Calculated properties

* PbMg2Ba in P4/mmm, no. 123: DFT (r2SCAN) N(E) within ~0.2 eV of EF 0.617 states/eV per atom, mean magnitude of the group velocity on the Fermi surface 5.483 10⁵ m/s
* Pd2Fe in P-3m1, no. 164: PW91 N(E) within ~0.2 eV of EF 0.795 states/eV per atom, mean magnitude of the group velocity on the Fermi surface 4.255 10⁵ m/s, spin polarization around the Fermi energy -64.28 %, maximum local spin moment 3.047 Bohr magnetons
* fcc Ir in Fm-3m: PW91 N(E) within ~0.2 eV of EF 0.967 states/eV per atom, mean magnitude of the group velocity on the Fermi surface 7.573 10⁵ m/s
* PtNi3Ge2Si2 in P4mm, -2% biaxial strain in the (001) plane: DFT (PBE) N(E) within ~0.2 eV of EF 0.321 states/eV per atom, E(ε) − E(0) 8.345 meV/atom, mean in-plane stress (negative in compression) -5.130 GPa
* RePb2InO6 in Fm-3m, no. 225: DFT (PBEsol) N(E) within ~0.2 eV of EF 0.348 states/eV per atom, spin polarization around the Fermi energy 84.27 %
* AlScGa2O6 in P4/mmm, no. 123: DFT (r2SCAN) N(E) within ~0.2 eV of EF 0.534 states/eV per atom
* AlNbHfC in P-3m1, no. 164, +3% [0001] uniaxial strain, lateral dimensions fixed: TPSS N(E) within ~0.2 eV of EF 0.336 states/eV per atom
* TiNbNi4Al2 in R-3m: DFT (PBEsol) N(E) within ~0.2 eV of EF 0.839 states/eV per atom
* Pd5B in I4/mmm, +1.2% uniaxial strain along [110]: DFT (PBE) N(E) within ~0.2 eV of EF 0.709 states/eV per atom, E(ε) − E(0) 0.987 meV/atom, uniaxial stress (+ tensile, − compressive) 1.973 GPa
* SbGa2BN4 in Cm, at 5 GPa: DFT (r2SCAN) N(E) within ~0.2 eV of EF 0.078 states/eV per atom
* AgCo in P3m1, no. 156, (0001) in-plane biaxial strain of -1%: optB88-vdW N(E) within ~0.2 eV of EF 0.601 states/eV per atom, mean magnitude of the group velocity on the Fermi surface 4.653 10⁵ m/s, spin polarization around the Fermi energy -49.75 %, maximum local spin moment 1.658 Bohr magnetons
* CSi3 in P3m1, -2.4% uniaxial strain along [0001]: DFT (PBEsol) N(E) within ~0.2 eV of EF 0.233 states/eV per atom, mean magnitude of the group velocity on the Fermi surface 5.195 10⁵ m/s, uniaxial stress (+ tensile, − compressive) -5.658 GPa